A neutral Pt vacancy in Zr2PtGa3 in P63/mmc (36-atom cell, from the pure elements) was studied in DFT-HSE06 (remark: doubtful: it includes the strain energy of another functional's geometry), where its E$_f$ equals 3.33 eV.
A neutral $\mathrm{v_{In}}$ center (site 1 of 2) in GaInScN$_3$ in C2 (relative to the pure elements, supercell of 36 atoms) was studied in DFT (LDA) (remark: doubtful: it includes the strain energy of another functional's geometry), where its E$_f$ equals 4.70 eV.
A neutral $\mathrm{v_{O}}$ center (site 4 of 7) in Zn$_4$Cd$_3$O$_7$ in Cm (relative to the pure elements, supercell of 28 atoms) was studied in DFT (LDA) (remark: doubtful: it includes the strain energy of another functional's geometry), where its E$_f$ equals 3.24 eV.
A neutral $\mathrm{O_{i}}$ center in SnMnSb$_2$O$_8$ in Cmmm (relative to the pure elements, supercell of 24 atoms) was studied in DFT-r2SCAN (remark: not the ground state), where its E$_f$ equals 2.42 eV.
Within DFT (LDA), a neutral $\mathrm{v_{Zn}}$ center (site 2 of 4) in Zn$_4$SSe$_3$ in Cm (relative to the pure elements, supercell of 32 atoms) (remark: doubtful: it includes the strain energy of another functional's geometry) is found to have an E$_f$ of 3.39 eV.
Within DFT-PBEsol, a neutral $\mathrm{v_{S}}$ center in Y$_2$SiS in I4$_1$/amd (relative to the pure elements, supercell of 32 atoms) is found to have an E$_f$ of 4.78 eV.
Within DFT-r2SCAN, a neutral $\mathrm{v_{Si}}$ center (site 3 of 3) in NiPt$_3$Ca$_2$Si$_4$ in P$\bar{4}$m2 (relative to the pure elements, supercell of 30 atoms) is found to have an E$_f$ of 2.28 eV.
Within PET-OMAD-S (machine-learned potential), a neutral $\mathrm{H_{i}}$ center in Mo$_8$Ti in I4/mmm (titanium-rich, 27 atoms/cell) is found to have an E$_f$ of -0.08 eV.
A neutral $\mathrm{v_{Hf}}$ center (site 2 of 2) in TiHf$_2$C$_3$ in P$\bar{3}$m1 (relative to the pure elements, supercell of 48 atoms) was studied in DFT-r2SCAN (remark: doubtful: the cell's symmetry or starting geometry may have kept it from a lower structure), where its E$_f$ equals 10.01 eV.
A neutral $\mathrm{v_{Hf}}$ center in a sheet of TiHf$_2$Se$_2$Te$_4$ (relative to the pure elements, supercell of 27 atoms) was studied in r²SCAN+SOC (remark: doubtful: it includes the strain energy of another functional's geometry), where its E$_f$ equals 5.43 eV.
A neutral $\mathrm{Yb_{Ni}}$ center in Ni$_2$Yb in Fd$\bar{3}$m (ytterbium-rich, 24 atoms/cell) was studied in PET-OMat-S (machine-learned potential), where its E$_f$ equals 1.26 eV.
A neutral $\mathrm{Sn_{Mg}}$ center (13-fold site) in Sn$_2$CoMg$_6$ in P$\bar{6}$2m (relative to the pure elements, supercell of 27 atoms) was studied in PET-OMat-S (machine-learned potential) (remark: doubtful: a label or description may not fit the structure that was computed), where its E$_f$ equals 0.20 eV.
Within DFT-r2SCAN, a neutral $\mathrm{v_{Al}}$ center in AlHf$_2$Si$_2$ in Immm (relative to the pure elements, supercell of 30 atoms) is found to have an E$_f$ of 0.52 eV.
A neutral $\mathrm{Va_{Ti}}$ center (15-fold site) in VTi$_{10}$Sb$_5$ in C2 (relative to the pure elements, supercell of 32 atoms) was studied in DFT (LDA) (remark: doubtful: it includes the strain energy of another functional's geometry), where its E$_f$ equals 2.08 eV.
A neutral $\mathrm{v_{O}}$ center (2-fold site) in FeNaGe$_2$O$_6$ in C2/c (relative to the pure elements, supercell of 40 atoms) was studied in DFT-HSE06 (remark: not the ground state; doubtful: it includes the strain energy of another functional's geometry), where its E$_f$ equals 3.44 eV.
Within rVV10, a neutral $\mathrm{S_{As}}$ center in AsS in C2/m (arsenic-rich, 36 atoms/cell) is found to have an E$_f$ of 1.35 eV.